crystal, symmetry, case, functional, remark, result
TiSiO₄, Pmc2₁, -, SCAN, doubtful: it includes the strain energy of another functional's geometry, E_form -3.15 eV per atom
PdPtGe, Amm2, "+3.6% shear, axes [010] and [001]", DFT-PBE, -, mean density of states in a window of roughly ±0.2 eV centred on E_F 0.233 states/eV per atom
YScMn₂O₆, P3̄m1, -, DFT-r2SCAN, -, mean density of states in a window of roughly ±0.2 eV centred on E_F 0.055 states/eV per atom; spin polarization near the Fermi level 100 %; maximum local spin moment 3.728 Bohr magnetons
SnSiO4, Cmmm, +2.25% shear strain between [100] and [010], HSE06@PBE, -, computed E_g^dir 4.045 eV